Calculated properties

ScTaO4 (I41/a) by r2SCAN => electron effective mass 1.65 mₑ
Zn3MgSe4 (P-43m) by PBEsol => V/N 23.2 Å³/atom
PtPdTi6 (Pm-3) by PBEsol => lowest Γ-point phonon frequency excluding acoustic modes (imaginary reported as negative) 125.5 cm⁻¹
NaGeO6I (P312), -3% biaxial strain in the (0001) plane by HSE06 => calculated band gap 5.26 eV